crystal, symmetry, functional, result
SnCuNd3S7, #173, r2SCAN shifted to the HSE06 gap, long-wavelength refractive index 2.58; electronic part of the relative permittivity (ε_el) 6.65; index of refraction at 589 nm 2.75; long-wavelength birefringence 0.062; birefringence value (Δn) at λ = 589 nm 0.086; energy at which direct absorption first reaches 1 per micrometre 2.93 eV
TlPt4Sr, #216, r²SCAN, theoretical band gap E_g 0.00 eV
CuCrTiS4, Ima2, r²SCAN, S 3p orbital occupancy per atom 4.7; barycentre of the filled part of the S 3p band referenced to the Fermi energy -3.75 eV
Cu2AuIn, Pmmn, r²SCAN, average Bader volume of Cu 12.5 Å³; average Bader volume of Au 20.3 Å³; average Bader volume of In 16.0 Å³
SnCuF5, #15, r²SCAN, net spin moment 0.00 Bohr magnetons per atom
ZrCrO4, #1, r2SCAN+U, effective mass of electrons (11° from the normal to the a–c plane) 10 m_e; m_n* at 13° to the bc-plane normal 13 m_e; electron effective mass at 15° from the c axis 22 m_e
Ag5IrMg6, #71, r²SCAN, N(E_F) with SOC 0.31 per eV per atom
Rb2LaHgF8, P-1, r²SCAN, ⟨q_Bader⟩(Rb) 0.91 e; ⟨q_Bader⟩(La) 2.37 e; ⟨q_Bader⟩(Hg) 1.62 e; ⟨q_Bader⟩(F) -0.73 e
Pt2Rh8Fe, #12, r²SCAN, theoretical band gap E_g 0.00 eV
beta-SnF2, P212121, r2SCAN shifted to the HSE06 gap, index of refraction along a at a wavelength of 589 nm 1.84; refractive index along the b axis at 589 nm 1.86; index of refraction along c at a wavelength of 589 nm 1.88
Bi2Au, #205, r2SCAN+rVV10, Au–Bi nearest-neighbor distance 2.87 Å
ordered MoTe1.5Se0.5, #6, HSE06, theoretical band gap E_g 0.00 eV